Sn4P7N (space group R3) / WC / calculated bandgap energy 0.00 eV
Sn2TiS6 (space group #148), sheet, layer count 2 / r²SCAN+rVV10 (remark: doubtful: the cells may differ in a second way, such as a distortion that only some of them made, so their differences needn't come from the stated change) / calculated bandgap energy 0.82 eV